Calculated properties

When MgZrO3 (magnesium zirconate) (Pm-3m) is calculated with DFT-LDA (remark: doubtful), the directional harmonic mean hole mass ⟨1/mh*⟩⁻¹ is 1.564 m_e.
We ran GGA-PBE on Cd2MgSe3 (Imm2) and found that its directional harmonic mean hole mass ⟨1/mh*⟩⁻¹ is 0.319 m_e.
We ran WC on Sn2GeSiO8 (C2/m) and found that its directional harmonic mean hole mass ⟨1/mh*⟩⁻¹ is 1.368 m_e.
We ran PBE+D3(BJ) on AlBN2 (P-3m1) (pressure: 1 GPa) and found that its directional harmonic mean hole mass ⟨1/mh*⟩⁻¹ is 2.602 m_e.
When AlGa6P3As4 (R3m) is calculated with r²SCAN, the directional harmonic mean hole mass ⟨1/mh*⟩⁻¹ is 0.208 m_e.
We ran GLLB-SC on orthorhombic perovskite BTO (remark: doubtful) and found that its directional harmonic mean hole mass ⟨1/mh*⟩⁻¹ is 1.356 m_e.
We ran PW91 on wurtzite SnC (P63mc) (+1.5% biaxial strain in the (0001) plane) and found that its directional harmonic mean hole mass ⟨1/mh*⟩⁻¹ is 0.169 m_e.
When SnSi5Ge6 (Cm) is calculated with GFN1-xTB (tight binding) (remark: doubtful: the gap is so narrow that the bands may be inverted), the directional harmonic mean hole mass ⟨1/mh*⟩⁻¹ is 0.169 m_e.
We ran r2SCAN+rVV10 on Si2CO6 (C222) (remark: doubtful) and found that its directional harmonic mean hole mass ⟨1/mh*⟩⁻¹ is 2.401 m_e.
We ran optB88-vdW on InLu4LiS8 (F-43m) and found that its directional harmonic mean hole mass ⟨1/mh*⟩⁻¹ is 0.485 m_e.
When Ta2LiKO6 (R3) (ε_[0001] = +2%, uniaxial) is calculated with GGA-PBEsol (remark: doubtful), the directional harmonic mean hole mass ⟨1/mh*⟩⁻¹ is 1.794 m_e.
We ran GGA-PBEsol on Ta3SbO10 (P4mm) and found that its directional harmonic mean hole mass ⟨1/mh*⟩⁻¹ is 1.538 m_e.